Relaxed structures from a DFT study of these cases:
- H2 adsorbed on a full inhibitor layer of hexafluoroacetylacetone (enol) (bound by Hhfac → C5HO2F6* + ½ H2; 2.8 per nm²) on bare TiN(100)
- the reaction C5HF6O2* + H2 → Hhfac + H* at a full inhibitor layer of hexafluoroacetylacetone (enol) (bound by Hhfac → C5HO2F6* + ½ H2; 2.8 per nm²) on bare TiN(100)

They can include metastable forms and reference structures, such as a clean host or a free molecule. Learned potentials proposed many of the starting structures, and made any amorphous part.

A slab (C25F30H7N80O10Ti80, net moment 0.5 μB), relaxed in r2SCAN+rVV10 with the first 80 atoms held:
232
Lattice="13.3585 0 0 0 13.3585 0 0 0 27.5" pbc="T T F"
N 0 0 6
N 6.679 0 6
Ti 4.676 0.668 6
Ti 11.355 0.668 6
N 2.672 1.336 6
N 9.351 1.336 6
Ti 0.668 2.004 6
Ti 7.347 2.004 6
N 5.343 2.672 6
N 12.023 2.672 6
Ti 3.34 3.34 6
Ti 10.019 3.34 6
N 1.336 4.008 6
N 8.015 4.008 6
Ti 6.011 4.676 6
Ti 12.691 4.676 6
N 4.008 5.343 6
N 10.687 5.343 6
Ti 2.004 6.011 6
Ti 8.683 6.011 6
N 0 6.679 6
N 6.679 6.679 6
Ti 4.676 7.347 6
Ti 11.355 7.347 6
N 2.672 8.015 6
N 9.351 8.015 6
Ti 0.668 8.683 6
Ti 7.347 8.683 6
N 5.343 9.351 6
N 12.023 9.351 6
Ti 3.34 10.019 6
Ti 10.019 10.019 6
N 1.336 10.687 6
N 8.015 10.687 6
Ti 6.011 11.355 6
Ti 12.691 11.355 6
N 4.008 12.023 6
N 10.687 12.023 6
Ti 2.004 12.691 6
Ti 8.683 12.691 6
Ti 0 0 8.112
Ti 6.679 0 8.112
N 4.676 0.668 8.112
N 11.355 0.668 8.112
Ti 2.672 1.336 8.112
Ti 9.351 1.336 8.112
N 0.668 2.004 8.112
N 7.347 2.004 8.112
Ti 5.343 2.672 8.112
Ti 12.023 2.672 8.112
N 3.34 3.34 8.112
N 10.019 3.34 8.112
Ti 1.336 4.008 8.112
Ti 8.015 4.008 8.112
N 6.011 4.676 8.112
N 12.691 4.676 8.112
Ti 4.008 5.343 8.112
Ti 10.687 5.343 8.112
N 2.004 6.011 8.112
N 8.683 6.011 8.112
Ti 0 6.679 8.112
Ti 6.679 6.679 8.112
N 4.676 7.347 8.112
N 11.355 7.347 8.112
Ti 2.672 8.015 8.112
Ti 9.351 8.015 8.112
N 0.668 8.683 8.112
N 7.347 8.683 8.112
Ti 5.343 9.351 8.112
Ti 12.023 9.351 8.112
N 3.34 10.019 8.112
N 10.019 10.019 8.112
Ti 1.336 10.687 8.112
Ti 8.015 10.687 8.112
N 6.011 11.355 8.112
N 12.691 11.355 8.112
Ti 4.008 12.023 8.112
Ti 10.687 12.023 8.112
N 2.004 12.691 8.112
N 8.683 12.691 8.112
N 6.666 -0.001 10.235
Ti 11.332 0.677 10.203
N 9.338 1.328 10.24
Ti 0.692 1.99 10.207
Ti 7.342 2.017 10.232
N 12.017 2.67 10.231
Ti 3.347 3.311 10.227
Ti 9.979 3.332 10.213
N 1.341 4.008 10.238
Ti 6.029 4.638 10.245
Ti 12.689 4.669 10.222
N 4.019 5.339 10.248
N 10.687 5.344 10.232
Ti 2.014 6.02 10.212
Ti 8.685 6.011 10.222
N 0.001 6.685 10.237
Ti 4.667 7.377 10.214
Ti 11.344 7.373 10.207
Ti 0.701 8.696 10.222
Ti 7.363 8.71 10.22
N 12.026 9.356 10.247
Ti 3.333 10.034 10.236
Ti 9.99 10.013 10.226
Ti 6 11.34 10.243
Ti 12.71 11.339 10.227
N 10.685 12.016 10.245
Ti 2.034 12.685 10.244
Ti 8.655 12.675 10.232
N 0.001 13.354 10.244
Ti 4.666 0.671 10.265
N 2.674 1.33 10.272
N 5.344 2.666 10.271
N 8.014 4.012 10.276
N 6.676 6.677 10.252
N 2.677 8.019 10.258
N 9.348 8.015 10.256
N 5.343 9.352 10.257
N 1.341 10.696 10.273
N 8.008 10.691 10.279
N 4.011 12.026 10.288
Ti 13.348 0.002 12.234
Ti 12.016 2.674 12.217
Ti 1.306 4.007 12.23
Ti 4 5.344 12.233
Ti 10.706 5.351 12.216
Ti 0.011 6.659 12.222
Ti 6.68 6.657 12.24
Ti 10.679 12.034 12.233
N 4.653 0.663 12.341
N 11.356 0.662 12.292
Ti 9.327 1.323 12.345
N 0.629 2.01 12.291
N 7.346 2.006 12.301
N 10.048 3.341 12.299
N 3.335 3.369 12.31
N 2.002 5.992 12.328
N 8.692 6.015 12.321
N 4.687 7.308 12.292
N 11.373 7.338 12.283
N 0.657 8.672 12.287
N 7.356 8.665 12.294
Ti 12.04 9.347 12.267
N 3.34 10.024 12.274
N 10.033 10.037 12.314
N 6.021 11.354 12.314
N 12.67 11.368 12.346
N 1.98 12.712 12.345
N 8.683 12.682 12.316
Ti 6.676 13.352 12.264
Ti 2.665 1.357 12.437
Ti 5.353 2.682 12.436
N 6.017 4.698 12.378
N 12.686 4.677 12.376
Ti 2.676 8.014 12.423
Ti 9.337 7.999 12.413
Ti 5.347 9.345 12.405
Ti 8.059 4.008 12.456
Ti 1.343 10.695 12.468
Ti 8.02 10.68 12.549
Ti 4 12.018 12.542
H 6.275 0.276 14.303
O 9.321 1.359 14.282
O 2.572 8.083 14.307
O 9.44 8.153 14.305
O 5.312 9.262 14.282
O 2.48 1.741 14.369
O 5.371 2.623 14.405
O 1.348 10.635 14.376
H 6.919 13.233 14.355
O 8.454 4.089 14.474
O 8.085 10.749 14.481
O 4.097 11.897 14.467
F 12.303 9.017 14.573
F 12.266 1.007 14.901
F 11.726 6.967 15.041
F 0.331 3.316 15.07
C 10.063 1.699 15.247
F 10.805 12.795 15.188
C 10.087 8.692 15.278
C 2.528 2.517 15.375
F 5.83 7.036 15.448
C 11.493 8.213 15.448
C 9.188 3.981 15.494
F 1.055 6.054 15.524
C 2.182 8.081 15.526
C 5.141 9.289 15.538
C 11.139 0.679 15.597
C 4.954 2.89 15.57
C 1.294 10.359 15.62
C 8.695 10.694 15.625
C 4.232 11.572 15.704
F 3.203 5.957 15.78
C 10.037 2.924 15.877
F 0.52 12.569 15.855
C 1.191 2.847 16.026
C 3.647 3.017 16.009
C 9.695 9.809 15.999
F 8.473 6.176 16.086
C 2.12 6.687 16.1
F 8.136 12.957 16.101
C 1.64 9.149 16.215
C 4.638 10.361 16.249
C 5.696 8.084 16.281
F 7.104 2.414 16.422
F 2.938 0.042 16.495
F 5.093 0.253 16.485
F 6.409 4.483 16.451
C 9.176 5.137 16.513
C 0.585 11.393 16.479
F 0.627 1.783 16.596
C 6.033 3.196 16.596
F 12.011 8.373 16.65
F 12.664 11.02 16.736
C 8.284 11.737 16.652
C 4.079 12.73 16.678
H 10.655 3.072 16.752
F 10.439 5.559 16.756
F 6.914 8.351 16.787
F 11.451 0.628 16.883
H 10.243 10.036 16.902
H 3.503 3.473 16.977
F 1.28 3.794 16.965
F 7.106 11.431 17.23
F 4.917 7.707 17.308
H 1.425 9.021 17.267
H 4.628 10.279 17.326
F 1.953 6.641 17.42
F 9.185 11.861 17.638
F 8.69 4.736 17.699
F 1.177 11.561 17.671
F 5.617 3.044 17.858
F 4.127 12.354 17.96

A slab (C25F30H7N80O10Ti80, net moment 0.5 μB), relaxed in r2SCAN+rVV10 with the first 80 atoms held:
232
Lattice="13.3585 0 0 0 13.3585 0 0 0 27.5" pbc="T T F"
N 0 0 6
N 6.679 0 6
Ti 4.676 0.668 6
Ti 11.355 0.668 6
N 2.672 1.336 6
N 9.351 1.336 6
Ti 0.668 2.004 6
Ti 7.347 2.004 6
N 5.343 2.672 6
N 12.023 2.672 6
Ti 3.34 3.34 6
Ti 10.019 3.34 6
N 1.336 4.008 6
N 8.015 4.008 6
Ti 6.011 4.676 6
Ti 12.691 4.676 6
N 4.008 5.343 6
N 10.687 5.343 6
Ti 2.004 6.011 6
Ti 8.683 6.011 6
N 0 6.679 6
N 6.679 6.679 6
Ti 4.676 7.347 6
Ti 11.355 7.347 6
N 2.672 8.015 6
N 9.351 8.015 6
Ti 0.668 8.683 6
Ti 7.347 8.683 6
N 5.343 9.351 6
N 12.023 9.351 6
Ti 3.34 10.019 6
Ti 10.019 10.019 6
N 1.336 10.687 6
N 8.015 10.687 6
Ti 6.011 11.355 6
Ti 12.691 11.355 6
N 4.008 12.023 6
N 10.687 12.023 6
Ti 2.004 12.691 6
Ti 8.683 12.691 6
Ti 0 0 8.112
Ti 6.679 0 8.112
N 4.676 0.668 8.112
N 11.355 0.668 8.112
Ti 2.672 1.336 8.112
Ti 9.351 1.336 8.112
N 0.668 2.004 8.112
N 7.347 2.004 8.112
Ti 5.343 2.672 8.112
Ti 12.023 2.672 8.112
N 3.34 3.34 8.112
N 10.019 3.34 8.112
Ti 1.336 4.008 8.112
Ti 8.015 4.008 8.112
N 6.011 4.676 8.112
N 12.691 4.676 8.112
Ti 4.008 5.343 8.112
Ti 10.687 5.343 8.112
N 2.004 6.011 8.112
N 8.683 6.011 8.112
Ti 0 6.679 8.112
Ti 6.679 6.679 8.112
N 4.676 7.347 8.112
N 11.355 7.347 8.112
Ti 2.672 8.015 8.112
Ti 9.351 8.015 8.112
N 0.668 8.683 8.112
N 7.347 8.683 8.112
Ti 5.343 9.351 8.112
Ti 12.023 9.351 8.112
N 3.34 10.019 8.112
N 10.019 10.019 8.112
Ti 1.336 10.687 8.112
Ti 8.015 10.687 8.112
N 6.011 11.355 8.112
N 12.691 11.355 8.112
Ti 4.008 12.023 8.112
Ti 10.687 12.023 8.112
N 2.004 12.691 8.112
N 8.683 12.691 8.112
Ti 4.654 0.677 10.247
Ti 11.333 0.677 10.2
N 9.339 1.328 10.236
Ti 0.696 1.99 10.209
Ti 7.344 2.026 10.225
N 12.02 2.67 10.229
Ti 3.351 3.314 10.227
Ti 9.983 3.332 10.211
N 1.342 4.008 10.238
Ti 12.691 4.67 10.22
N 4.02 5.341 10.249
N 10.687 5.345 10.234
Ti 2.012 6.021 10.213
Ti 8.678 6.013 10.229
N 0 6.686 10.237
N 6.675 6.676 10.233
Ti 4.678 7.377 10.226
Ti 11.345 7.372 10.211
Ti 0.698 8.698 10.224
Ti 7.353 8.693 10.229
N 12.026 9.356 10.249
Ti 3.333 10.03 10.242
Ti 9.992 10.01 10.223
Ti 5.988 11.327 10.234
Ti 12.71 11.339 10.231
N 10.687 12.015 10.242
Ti 2.033 12.683 10.246
Ti 8.669 12.674 10.215
N 0.002 13.354 10.245
N 2.673 1.331 10.273
N 5.346 2.67 10.268
N 8.017 4.013 10.279
Ti 6.034 4.65 10.253
N 2.677 8.018 10.259
N 9.347 8.014 10.258
N 5.34 9.348 10.271
N 1.341 10.696 10.275
N 8.005 10.687 10.266
N 4.009 12.025 10.285
N 6.666 13.356 10.255
Ti 13.349 0.004 12.235
Ti 12.014 2.676 12.214
Ti 1.304 4.007 12.232
Ti 3.995 5.343 12.234
Ti 10.707 5.355 12.218
Ti 0.008 6.66 12.223
Ti 10.68 12.031 12.231
Ti 6.679 13.354 12.237
N 4.667 0.667 12.334
N 11.354 0.661 12.28
Ti 9.322 1.31 12.337
N 0.633 2.01 12.294
N 7.349 1.996 12.312
N 10.053 3.334 12.297
N 3.337 3.371 12.308
N 1.999 5.991 12.33
N 8.705 6.011 12.318
Ti 6.691 6.651 12.264
N 4.683 7.31 12.305
N 11.368 7.341 12.303
N 0.653 8.673 12.294
N 7.347 8.668 12.285
Ti 12.038 9.347 12.271
N 3.342 10.023 12.287
N 10.035 10.039 12.302
N 6.01 11.359 12.313
N 1.977 12.716 12.342
N 8.675 12.684 12.298
Ti 2.668 1.364 12.438
Ti 5.364 2.678 12.435
Ti 8.08 3.997 12.449
N 6.02 4.688 12.372
N 12.687 4.676 12.374
Ti 2.672 8.011 12.419
Ti 9.347 8.011 12.413
N 12.67 11.37 12.35
Ti 5.331 9.339 12.454
Ti 1.343 10.696 12.469
Ti 7.995 10.677 12.476
Ti 4.008 12.034 12.52
O 9.326 1.286 14.283
H 6.705 6.295 14.349
H 7.058 6.967 14.322
O 2.547 8.074 14.311
O 9.366 8.258 14.314
O 2.523 1.758 14.37
O 5.395 2.672 14.398
O 5.3 9.237 14.359
O 1.35 10.64 14.384
O 8.003 10.737 14.384
O 4.09 11.988 14.444
O 8.548 4.073 14.492
F 12.228 9.028 14.614
F 12.34 0.962 14.827
F 0.374 3.362 15.009
F 11.531 7.03 15.147
F 10.888 12.726 15.05
C 10.123 1.621 15.205
C 9.984 8.82 15.292
C 2.559 2.556 15.361
C 11.214 0.598 15.509
C 4.975 2.998 15.546
C 9.307 3.925 15.487
F 2.817 5.792 15.547
C 2.114 8.056 15.51
C 11.37 8.299 15.504
C 8.561 10.789 15.541
C 5.099 9.383 15.61
C 1.287 10.354 15.624
F 0.702 6.215 15.658
C 4.229 11.703 15.685
F 7.496 12.883 15.72
C 10.144 2.845 15.834
F 0.553 12.574 15.872
C 1.21 2.886 15.988
C 3.665 3.1 15.983
F 5.069 7.052 16.002
C 9.571 9.947 15.989
F 8.799 6.178 16.096
C 1.93 6.659 16.058
C 1.603 9.134 16.212
F 6.477 4.645 16.253
C 4.617 10.502 16.257
F 5.03 0.44 16.358
F 6.907 8.115 16.44
C 8.078 11.915 16.439
F 2.894 0.126 16.529
F 0.625 1.825 16.538
F 7.104 2.565 16.461
C 6.057 3.392 16.539
C 9.348 5.052 16.541
C 5.561 8.217 16.466
C 0.612 11.399 16.497
C 4.082 12.879 16.64
H 10.804 2.977 16.68
F 11.877 8.477 16.708
F 11.531 0.503 16.791
F 12.692 11.045 16.78
H 3.505 3.589 16.931
F 1.275 3.831 16.929
F 10.621 5.323 16.9
H 10.1 10.218 16.893
F 9.086 12.472 17.138
H 1.365 8.997 17.259
H 4.602 10.462 17.334
F 7.178 11.489 17.35
F 1.973 6.584 17.387
F 8.715 4.683 17.667
F 5.192 8.324 17.747
F 1.231 11.558 17.676
F 5.633 3.399 17.807
F 4.234 12.539 17.925

A slab (C25F30H5N80O10Ti80, net moment 0.5 μB), relaxed in r2SCAN+rVV10 with the first 80 atoms held:
230
Lattice="13.3585 0 0 0 13.3585 0 0 0 27.5" pbc="T T F"
N 0 0 6
N 6.679 0 6
Ti 4.676 0.668 6
Ti 11.355 0.668 6
N 2.672 1.336 6
N 9.351 1.336 6
Ti 0.668 2.004 6
Ti 7.347 2.004 6
N 5.343 2.672 6
N 12.023 2.672 6
Ti 3.34 3.34 6
Ti 10.019 3.34 6
N 1.336 4.008 6
N 8.015 4.008 6
Ti 6.011 4.676 6
Ti 12.691 4.676 6
N 4.008 5.343 6
N 10.687 5.343 6
Ti 2.004 6.011 6
Ti 8.683 6.011 6
N 0 6.679 6
N 6.679 6.679 6
Ti 4.676 7.347 6
Ti 11.355 7.347 6
N 2.672 8.015 6
N 9.351 8.015 6
Ti 0.668 8.683 6
Ti 7.347 8.683 6
N 5.343 9.351 6
N 12.023 9.351 6
Ti 3.34 10.019 6
Ti 10.019 10.019 6
N 1.336 10.687 6
N 8.015 10.687 6
Ti 6.011 11.355 6
Ti 12.691 11.355 6
N 4.008 12.023 6
N 10.687 12.023 6
Ti 2.004 12.691 6
Ti 8.683 12.691 6
Ti 0 0 8.112
Ti 6.679 0 8.112
N 4.676 0.668 8.112
N 11.355 0.668 8.112
Ti 2.672 1.336 8.112
Ti 9.351 1.336 8.112
N 0.668 2.004 8.112
N 7.347 2.004 8.112
Ti 5.343 2.672 8.112
Ti 12.023 2.672 8.112
N 3.34 3.34 8.112
N 10.019 3.34 8.112
Ti 1.336 4.008 8.112
Ti 8.015 4.008 8.112
N 6.011 4.676 8.112
N 12.691 4.676 8.112
Ti 4.008 5.343 8.112
Ti 10.687 5.343 8.112
N 2.004 6.011 8.112
N 8.683 6.011 8.112
Ti 0 6.679 8.112
Ti 6.679 6.679 8.112
N 4.676 7.347 8.112
N 11.355 7.347 8.112
Ti 2.672 8.015 8.112
Ti 9.351 8.015 8.112
N 0.668 8.683 8.112
N 7.347 8.683 8.112
Ti 5.343 9.351 8.112
Ti 12.023 9.351 8.112
N 3.34 10.019 8.112
N 10.019 10.019 8.112
Ti 1.336 10.687 8.112
Ti 8.015 10.687 8.112
N 6.011 11.355 8.112
N 12.691 11.355 8.112
Ti 4.008 12.023 8.112
Ti 10.687 12.023 8.112
N 2.004 12.691 8.112
N 8.683 12.691 8.112
Ti 11.332 0.68 10.201
N 9.339 1.329 10.239
Ti 0.695 1.991 10.209
Ti 7.345 2.027 10.227
N 12.018 2.671 10.231
Ti 3.35 3.313 10.229
Ti 9.98 3.333 10.214
N 1.341 4.008 10.24
Ti 6.029 4.637 10.246
Ti 12.688 4.671 10.223
N 4.019 5.339 10.249
N 10.688 5.344 10.234
Ti 2.013 6.019 10.214
Ti 8.686 6.009 10.227
N 0 6.685 10.239
Ti 4.665 7.377 10.215
Ti 11.344 7.373 10.212
Ti 0.7 8.695 10.224
Ti 7.364 8.703 10.217
N 12.027 9.356 10.248
Ti 3.33 10.033 10.236
Ti 9.994 10.009 10.223
Ti 5.989 11.332 10.229
Ti 12.708 11.34 10.229
N 10.688 12.016 10.243
Ti 2.035 12.684 10.244
Ti 8.67 12.673 10.218
N 0.002 13.354 10.245
Ti 4.654 0.677 10.251
N 2.673 1.331 10.274
N 5.345 2.666 10.271
N 8.015 4.014 10.279
N 6.675 6.675 10.253
N 2.675 8.018 10.259
N 9.349 8.013 10.26
N 5.341 9.349 10.255
N 1.339 10.696 10.273
N 8.007 10.69 10.267
N 4.009 12.026 10.285
N 6.667 13.357 10.255
Ti 13.348 0.004 12.235
Ti 12.016 2.675 12.217
Ti 1.305 4.007 12.233
Ti 4.002 5.343 12.234
Ti 10.706 5.353 12.22
Ti 0.011 6.661 12.226
Ti 6.682 6.66 12.241
Ti 10.68 12.033 12.231
Ti 6.68 13.351 12.239
N 4.665 0.66 12.342
N 11.354 0.662 12.285
Ti 9.322 1.315 12.343
N 0.631 2.01 12.294
N 7.346 1.997 12.309
N 10.049 3.339 12.298
N 3.337 3.368 12.312
N 2.002 5.992 12.332
N 8.693 6.016 12.331
N 4.686 7.308 12.295
N 11.37 7.34 12.299
N 0.656 8.673 12.292
N 7.352 8.659 12.282
Ti 12.038 9.349 12.271
N 3.339 10.025 12.272
N 10.035 10.039 12.303
N 6.015 11.361 12.302
N 12.67 11.371 12.347
N 1.981 12.714 12.343
N 8.676 12.685 12.305
Ti 2.665 1.357 12.438
Ti 5.359 2.67 12.438
N 6.018 4.696 12.377
N 12.686 4.677 12.377
Ti 2.673 8.013 12.425
Ti 9.34 8.004 12.427
Ti 5.337 9.342 12.4
Ti 8.061 4.006 12.458
Ti 1.346 10.699 12.464
Ti 8.001 10.675 12.482
Ti 4.012 12.026 12.542
O 9.329 1.338 14.282
O 2.569 8.095 14.313
O 9.416 8.227 14.321
O 5.312 9.27 14.278
O 2.495 1.741 14.372
O 5.394 2.62 14.405
O 1.355 10.65 14.373
O 8.02 10.712 14.39
O 8.474 4.078 14.478
O 4.117 11.906 14.464
F 12.258 9.102 14.59
F 12.311 1.04 14.851
F 0.362 3.347 15.054
F 11.668 7.072 15.119
F 10.876 12.797 15.104
C 10.094 1.684 15.227
C 10.035 8.803 15.291
C 2.549 2.526 15.371
F 5.848 7.051 15.44
C 11.192 0.675 15.545
C 9.22 3.966 15.488
F 1.026 6.082 15.523
C 2.171 8.098 15.528
C 11.44 8.328 15.487
C 5.165 9.307 15.535
C 8.599 10.771 15.54
C 4.976 2.901 15.564
C 1.298 10.381 15.617
C 4.263 11.593 15.703
F 7.611 12.903 15.708
F 3.173 5.968 15.791
F 0.557 12.603 15.834
C 10.075 2.909 15.858
C 1.212 2.871 16.017
C 3.667 3.034 15.999
C 9.616 9.936 15.98
F 8.552 6.178 16.075
C 2.094 6.706 16.104
C 1.635 9.171 16.217
C 5.715 8.098 16.276
C 4.679 10.386 16.25
F 7.125 2.447 16.434
F 6.423 4.513 16.423
C 8.125 11.902 16.437
F 2.944 0.044 16.497
F 5.092 0.298 16.452
C 9.22 5.118 16.512
C 0.604 11.432 16.47
F 0.633 1.815 16.586
C 6.052 3.227 16.589
H 10.712 3.059 16.72
F 11.95 8.522 16.687
F 12.678 11.083 16.73
C 4.103 12.758 16.668
F 11.515 0.6 16.826
F 10.488 5.504 16.78
F 6.932 8.357 16.789
H 10.151 10.217 16.877
H 3.521 3.503 16.959
F 1.305 3.819 16.953
F 9.122 12.409 17.186
F 4.93 7.72 17.298
H 1.419 9.047 17.269
H 4.684 10.311 17.327
F 7.17 11.5 17.3
F 1.919 6.663 17.423
F 8.699 4.727 17.687
F 1.198 11.6 17.66
F 5.629 3.096 17.852
F 4.176 12.391 17.953

A slab (C20F24H5N80O8Ti80, net moment 1 μB), relaxed in r2SCAN+rVV10 with the first 80 atoms held:
217
Lattice="13.3585 0 0 0 13.3585 0 0 0 27.5" pbc="T T F"
N 0 0 6
N 6.679 0 6
Ti 4.676 0.668 6
Ti 11.355 0.668 6
N 2.672 1.336 6
N 9.351 1.336 6
Ti 0.668 2.004 6
Ti 7.347 2.004 6
N 5.343 2.672 6
N 12.023 2.672 6
Ti 3.34 3.34 6
Ti 10.019 3.34 6
N 1.336 4.008 6
N 8.015 4.008 6
Ti 6.011 4.676 6
Ti 12.691 4.676 6
N 4.008 5.343 6
N 10.687 5.343 6
Ti 2.004 6.011 6
Ti 8.683 6.011 6
N 0 6.679 6
N 6.679 6.679 6
Ti 4.676 7.347 6
Ti 11.355 7.347 6
N 2.672 8.015 6
N 9.351 8.015 6
Ti 0.668 8.683 6
Ti 7.347 8.683 6
N 5.343 9.351 6
N 12.023 9.351 6
Ti 3.34 10.019 6
Ti 10.019 10.019 6
N 1.336 10.687 6
N 8.015 10.687 6
Ti 6.011 11.355 6
Ti 12.691 11.355 6
N 4.008 12.023 6
N 10.687 12.023 6
Ti 2.004 12.691 6
Ti 8.683 12.691 6
Ti 0 0 8.112
Ti 6.679 0 8.112
N 4.676 0.668 8.112
N 11.355 0.668 8.112
Ti 2.672 1.336 8.112
Ti 9.351 1.336 8.112
N 0.668 2.004 8.112
N 7.347 2.004 8.112
Ti 5.343 2.672 8.112
Ti 12.023 2.672 8.112
N 3.34 3.34 8.112
N 10.019 3.34 8.112
Ti 1.336 4.008 8.112
Ti 8.015 4.008 8.112
N 6.011 4.676 8.112
N 12.691 4.676 8.112
Ti 4.008 5.343 8.112
Ti 10.687 5.343 8.112
N 2.004 6.011 8.112
N 8.683 6.011 8.112
Ti 0 6.679 8.112
Ti 6.679 6.679 8.112
N 4.676 7.347 8.112
N 11.355 7.347 8.112
Ti 2.672 8.015 8.112
Ti 9.351 8.015 8.112
N 0.668 8.683 8.112
N 7.347 8.683 8.112
Ti 5.343 9.351 8.112
Ti 12.023 9.351 8.112
N 3.34 10.019 8.112
N 10.019 10.019 8.112
Ti 1.336 10.687 8.112
Ti 8.015 10.687 8.112
N 6.011 11.355 8.112
N 12.691 11.355 8.112
Ti 4.008 12.023 8.112
Ti 10.687 12.023 8.112
N 2.004 12.691 8.112
N 8.683 12.691 8.112
N 0.003 0.001 10.245
N 6.669 -0.001 10.237
Ti 4.688 0.673 10.248
Ti 11.327 0.67 10.222
Ti 0.697 1.997 10.209
Ti 7.339 1.995 10.24
N 12.017 2.667 10.239
Ti 3.348 3.311 10.227
Ti 9.98 3.336 10.224
N 1.338 4.009 10.244
Ti 6.03 4.64 10.235
Ti 12.681 4.671 10.215
N 10.687 5.339 10.236
Ti 2.006 6.017 10.223
Ti 8.692 5.997 10.217
N 0.004 6.685 10.236
N 6.674 6.671 10.247
Ti 11.357 7.348 10.217
Ti 4.659 7.375 10.217
N 9.347 8.016 10.237
Ti 0.7 8.699 10.222
Ti 7.333 8.686 10.21
N 12.031 9.353 10.238
Ti 3.336 10.02 10.24
Ti 10.018 10.029 10.225
N 8.004 10.693 10.244
Ti 5.981 11.367 10.238
Ti 12.713 11.351 10.211
N 10.683 12.024 10.242
Ti 2.036 12.681 10.237
Ti 8.651 12.715 10.211
N 2.681 1.329 10.273
N 9.343 1.336 10.259
N 5.346 2.668 10.281
N 8.014 4.002 10.277
N 4.015 5.339 10.25
N 2.673 8.016 10.264
N 5.339 9.356 10.257
N 1.343 10.694 10.268
N 4.008 12.025 10.284
Ti 13.354 0 12.23
Ti 12.007 2.665 12.22
Ti 4.003 5.349 12.233
Ti 0.003 6.681 12.222
Ti 6.691 6.676 12.232
Ti 9.36 8.024 12.227
Ti 12.01 9.357 12.226
Ti 8.024 10.674 12.233
Ti 10.685 12.024 12.236
N 4.672 0.666 12.327
N 11.375 0.658 12.34
N 0.641 2.007 12.299
N 7.333 2.003 12.31
N 10.057 3.333 12.29
N 3.336 3.371 12.295
Ti 1.299 4.012 12.257
N 6.015 4.701 12.347
N 12.684 4.68 12.328
Ti 10.707 5.369 12.266
N 1.997 5.992 12.345
N 8.689 6.033 12.328
N 4.69 7.313 12.315
N 0.646 8.671 12.31
N 7.368 8.669 12.316
N 3.338 10.016 12.285
N 6.022 11.353 12.308
N 12.671 11.363 12.332
N 1.987 12.707 12.334
N 8.68 12.665 12.306
Ti 2.678 1.335 12.445
Ti 9.335 1.314 12.428
N 11.361 7.363 12.354
Ti 2.668 8.013 12.44
Ti 5.338 9.331 12.404
N 10.016 10.021 12.383
Ti 1.326 10.681 12.442
Ti 5.364 2.674 12.518
Ti 8.047 4.009 12.458
Ti 3.995 12.003 12.509
Ti 6.672 13.332 12.46
H 6.701 13.243 14.188
O 9.349 1.234 14.325
O 2.645 1.653 14.329
O 8.453 3.914 14.348
O 5.418 9.4 14.302
O 5.311 2.798 14.414
O 2.661 8.07 14.352
O 1.3 10.586 14.356
O 4.024 11.933 14.448
F 0.734 3.933 14.605
F 10.843 5.576 14.558
F 0.189 1.952 15.35
C 2.501 2.528 15.261
C 9.319 3.935 15.295
F 8.048 9.265 15.409
C 9.767 1.545 15.487
C 1.083 2.921 15.546
C 4.836 3.242 15.525
F 9.005 6.289 15.491
C 5.751 9.747 15.479
F 10.691 12.738 15.539
C 9.876 5.296 15.585
C 2.613 8.272 15.606
C 1.299 10.352 15.604
F 4.106 6.447 15.717
C 4.374 11.773 15.662
F 6.702 7.612 15.801
F 0.139 12.411 15.815
C 3.503 3.232 15.908
F 6.455 4.924 15.91
C 9.875 2.844 15.962
C 6.887 8.917 16.043
C 5.237 10.813 16.189
C 10.174 0.349 16.328
C 1.965 9.317 16.256
C 3.232 7.161 16.442
F 12.469 10.602 16.405
C 0.321 11.215 16.391
F 2.61 13.182 16.377
C 5.866 3.841 16.458
F 4.637 0.576 16.567
C 3.875 12.829 16.64
F 6.839 2.955 16.729
F 0.867 3.471 16.729
F 10.552 5.408 16.715
H 3.23 3.799 16.786
H 10.424 3.02 16.876
F 2.283 6.295 16.874
F 9.121 13.169 16.964
H 5.524 10.914 17.224
F 11.094 0.66 17.251
F 7.084 9.083 17.349
H 1.939 9.303 17.337
F 3.866 7.621 17.529
F 5.333 4.232 17.626
F 0.686 11.403 17.662
F 3.915 12.403 17.913
